| Crystal | Symmetry | System | Method | Remark | Result |
|---|---|---|---|---|---|
| Cs2CaO2 | #164 | - | HLE16 | - | mean high-frequency relative permittivity 3.491; orientationally averaged refractive index in the long-wavelength limit 1.868 |
| Ca2AlIn3O8 | #6 | - | MACE-MPA-0 (machine-learned potential) | doubtful: the cell and its end members may not have kept one structure | enthalpy of mixing ΔH_mix from the P21/m end members CaAl2O4 and CaIn2O4 38.83 meV per atom |
| K2TlTaSe4 | I-42m | -3.6% biaxial strain in the (001) plane, other dimensions held | HSE06+BSE | - | electron–hole binding energy of the lowest direct excitonic state 0.380 eV |
| AgGaCl3Br | #1 | [100] axis strained uniaxially by +2% | GGA-PBEsol | - | volume 29.8 Å^3/atom |
| CuNiGe3O8 | Cm | -1.5% biaxial strain in the (100) plane | HISS | - | total magnetic moment per atom 0.23 Bohr magnetons per atom |
| NaO2Cl | #15 | - | r2SCAN+D3(BJ) | - | volume 14.3 Å^3/atom |
| CsSbO2 | C2/c | - | OFR2 | - | E_form -1.56 eV per atom |
| Pb3ZnS4 | #38 | - | HSE | - | calculated E_gap 1.19 eV |